## α-cristobalite SiO2(101) with 4.9 single silanols per nm², reaction Ge-O-H* + ZnEt2 → Ge-O-ZnEt* + C2H6 (next cycle's ligand exchange; following O-H* + GeCl4 → O-GeCl3* + HCl and then O-GeCl3* + H2O → O-GeCl2(OH)* + HCl and then O-GeCl2(OH)* + H2O → O-GeCl(OH)2* + HCl and then O-GeCl(OH)2* + H2O → O-Ge(OH)3* + HCl; the grafted Ge is bonded to one O of the surface), 1.63 nm² cell
HSE06-D3(BJ)//r²SCAN+rVV10 with a CCSD(T) cluster correction results
remark: not checked against measurements
energy change on reactant adsorption (adsorbed minus separated): -0.79 eV

## Si(100)-(2×1) surface with one NH2 and one H per dimer (all NH2 on the same side of the dimer row), etch step (*Si)2(*SiH)Si(NH2) + H2O(g) → (*Si)2Si(NH2)(OH) + *SiH2 (H2O breaking the Si-Si dimer bond), 1.18 nm² cell
r²SCAN+rVV10 results
remark: not checked against measurements
energy change on adsorption of the intact reactant (negative if bound): -0.55 eV
energy of reaction (infinitely separated reactants to product): -1.05 eV

## Ge(110), with one H on each top Ge atom, etch step (*Ge)(*GeH)2Ge• + XeF2(g) → (*Ge)(*GeH)2GeF + XeF(g) (the dangling bond taking F from XeF2), 1.36 nm² cell
RPBE//r²SCAN+rVV10 results
remark: not checked against measurements
energy change on adsorption of the intact reactant (negative if bound): 0.15 eV